1. rooseveltite (AsBiO4): HSE06 computed lowest direct bandgap 4.97 eV, computed band gap with SOC 4.31 eV, density 7.04 g cm⁻³, ΔE vs. competing phases 10 meV atom⁻¹ [experiment: density = 7.14 g/cm³ (monoclinic, 298 K)]
2. Bi8Mo7S12Se14 (P1, No. 1): G₀W₀@r2SCAN (with r2SCAN's spin-orbit coupling added) computed G0W0+SOC direct band gap 0.22 eV, computed energy of the minimum direct gap above Eg in G₀W₀ with SO coupling 0.00 eV
3. Nb3Si2 (P4/mbm, No. 127): r2SCAN average vacancy-set energy 1.63 eV
4. ThHfO4 (P2/c): HSE06 computed lowest direct bandgap 6.47 eV
5. Rb3GdSc2O6 (C2/m): HSE06 computed lowest direct bandgap 4.79 eV, computed band gap with SOC 4.72 eV
6. Be4Ni3Pt2 (I4/mmm, No. 139): r2SCAN compression modulus 210 GPa
7. CsS6TaTe2W3 (P-6m2, No. 187): HSE06 computed lowest direct bandgap 1.61 eV
8. BCoW (Pnma, No. 62), neutral V_Co, Co-rich: r2SCAN E_form 2.17 eV
9. Mg3O6W (R-3, No. 148), compare: mixture: RPBE against the same mixture relaxed again RPBE reaction energy for formation from the competing phases 12 meV atom⁻¹
10. ordered Cd0.5Zn0.5Se0.5S0.5 (P222, No. 16): r2SCAN minimum directional electron effective mass 0.14 m₀, electron effective mass in the heaviest direction 0.15 m₀, energy separation to the next conduction band at the CBM 1.93 eV, minimum energy separation to the next conduction band for states near the CBM 1.80 eV, abs(Ec↑ − Ec↓) 0.00 eV, lowest hole effective mass in any crystal direction 0.61 m₀
11. Fe2O14Sr6WZn (C2, No. 5): r2SCAN+U weight fraction released as O2 in the first step 0.5 %
12. Dy10O34Si9Ti (Cm, No. 8): r2SCAN compression modulus 148 GPa
13. ordered Hf0.5Ti0.5O2 (I-4m2, No. 119): r2SCAN mean atomic volume 12.7 Å³ per atom
14. As3Be2N9Zn4 (P21, No. 4), Al_Zn: the study of a defect in HSE06 (with r2SCAN's lattice and size correction) HSE06 depth of the Al donor level below the CBM 0.58 eV, EA − E_VBM of the defect (HSE06) 3.26 eV, HSE06 depth of the defect's deepest level from the nearer band edge 0.58 eV
15. Cu2O4Tl (I41/a, No. 88): r2SCAN+U+rVV10 enthalpy of formation -0.78 eV atom⁻¹
16. NaTa3N4 (P63/mmc), no spin: r2SCAN enthalpy of formation -1.06 eV atom⁻¹